Simulation summary

At the r2SCAN ΔSCF level, a Se-for-S substitution complexed with a S vacancy (Se_S–V_S) in molybdenite (MoS2) in P63/mmc (2H polytype, at the measured lattice, charge 0, atom: Mo with 4 S at 2.36 to 2.39 Å and 1 Se at 2.51 Å, 2.4 Å from the defect) (remark: such values missed their lab check, which had only other elements) shows a core-level Mo 3d binding-energy shift (relative to the perfect crystal) of -0.21 eV, an initial-state part of the Mo 3d shift (relative to the perfect crystal) of -0.10 eV and a final-state (screening) part of the Mo 3d shift (relative to the perfect crystal) of -0.11 eV. At the PBEsol ΔSCF on r2SCAN geometries level, a Be-for-Si substitution complexed with a Cl-for-C substitution (Be_Si–Cl_C) in 4H-CSi in P63mc (4H polytype, charge +1, on the C site with 4 Si at 1.89 Å and the Si site with 4 C at 1.89 to 1.90 Å, atom: Be with 3 C at 1.80 to 1.81 Å and 1 Cl at 2.25 Å, part of the defect) (remark: such values missed their lab check, which had only other elements) shows a core-level Be 1s binding-energy shift (relative to Be on Si's site at charge -2) of 1.78 eV. According to DFT-r2SCAN, an O atom (bonded to 3 In and 1 Zn at 2.08 to 2.15 Å) in amorphous ternary oxide containing indium and zinc in a mole ratio of 2 to 1 (defect-free, melt-quenched sample 4) (remark: such values missed their lab check; a learned potential made the glass) has a quadrupole coupling C_Q of ¹⁷O of 2.61 MHz and a field-gradient asymmetry η of 0.89. At the HISS level, Ge on Si's site near the interface of amorphous SiO2 on amorphous InGaZnO4 (0.9 Å into the amorphous SiO2 from interface 2, at a site bonded to 4 O) (remark: one site in one model; shallow levels aren't counted) shows a stable charge across the gap of amorphous InGaZnO4 of 0.00 e. At the PBEsol on rescaled r2SCAN geometries level, the defect pair of silicon and off-center fluorine, each replacing one ruthenium atom, in Ru in P63/mmc (96-site supercell, pair separation 3.23 Å, lattice-site separation 2.65 Å, no common host neighbors, F coordinated by 3 Ru) (remark: the same calculation in r2SCAN missed its lab check on indium's pairs in Cu and Ag; may include binding to the vacancy beside F; the interaction reaches far, so further shells and periodic images may matter) shows a binding energy (positive if they attract) of 0.342 eV. At the HSE06+D3(BJ) level, an O vacancy near the a-SiO2/monolayer-MoS2 interface (d = 4.1 Å from interface 1 into a-SiO2, local coordination 2 × Si) (remark: one site in one model; shallow levels aren't counted) shows a stable charge across the gap of monolayer MoS2 of 0.00 e. According to binary-encounter-Bethe (BEB) theory on G0W0 levels//ωB97X-D3(BJ), gaseous SeCl3 (name: selenium trichloride) (remark: not checked against measurements) has an electron energy at the peak of the ionization cross section of 66 eV. At the transition-state theory on HSE06-D3(BJ)//r2SCAN+rVV10 level, the reaction GeCl2(g) + H* → GeHCl2* (insertion in a surface bond) at a surface Si atom on H-covered Si(111) (1.15 nm² cell) (remark: not checked against measurements) shows a log10 of the rate constant of crossing the barrier in s⁻¹ (from the adsorbed state, 800 °C) of 7.0 and a log10 of the rate constant of crossing the barrier in s⁻¹ (from the adsorbed state, 1000 °C) of 7.8. At the DFT-r2SCAN level, a Be-for-B substitution complexed with an O-for-N substitution (Be_B–O_N) in BN in F-43m (charge state 0) (remark: such values missed their lab check, which had only other elements) shows an initial-state B 1s binding-energy shift from the perfect crystal (mean over 3 atoms 2.0 Å from the defect's centre) of 0.94 eV and an initial-state B 1s binding-energy shift from the perfect crystal (mean over 3 atoms 3.2 Å from the defect's centre) of -0.25 eV. According to DFT-r2SCAN, an In atom (bonded to 5 O at 2.02 to 2.38 Å) in amorphous In2O3 (defect-free, quenched sample 7) (remark: such values missed their lab check, which had only other elements; a learned potential made the glass) has a quadrupole coupling C_Q of ¹¹⁵In of 327 MHz and a field-gradient asymmetry η of 0.75. At the rev-vdW-DF2 level, chlorine atom adsorbed on Al/Ir-terminated IrAl (110) with a prior Cl coverage of 7.8 per nm² (slab area 1.02 × 10⁻¹⁴ cm² per cell) (remark: this method missed its lab check on clean surfaces; the layer rearranges into a higher form than its reference, and a lower one may exist) shows an adsorption energy (negative if bound) of -2.14 eV and a change in adsorption energy from the clean surface (positive if weaker) of 1.16 eV. At the ωB97X-D3(BJ) level, the gas-phase proton-transfer reaction Ta(CH3)2(NH2)Cl2 + NH3 → Ta(CH3)(NH2)2Cl2 + CH4 shows a Ta-N distance (new bond in the first product) of 1.99 Å, a Ta-N Mayer bond order (new bond in the first product) of 1.21, a Hirshfeld charge on the Ta in the first product of 0.70 e, a H-C distance (new bond in the second product) of 1.10 Å and a H-C Mayer bond order (new bond in the second product) of 1.00.